N2 Sc1 Zr1 (P4/mmm), dilute solid solution of lanthanum by r²SCAN → Sc-site substitutional solution enthalpy of La -0.29 eV, Sc-site substitutional solution enthalpy of La at solute saturation 1.82 eV, relaxation volume of La on the Sc site 12.5 Å^3